Calculations on Zr5Sb3O (P63/mcm) with r2SCAN (remark: metallic, and in good metals electrons carry most of the heat) yield a bulk modulus divided by modulus of rigidity of 2.36, a vl of 5.13 km s⁻¹, a speed of sound (transverse waves) of 2.67 km s⁻¹, a Debye velocity of 2.98 km s⁻¹, a Debye temp. of 329 K and a minimal lattice thermal conductivity (k_min) of 0.80 W/m·K.